MgPb2S2Se in I4/mmm by PET-OMAD-S (machine-learned potential) (remark: without LO-TO splitting) -> highest-frequency Γ mode without LO–TO splitting 264 cm^-1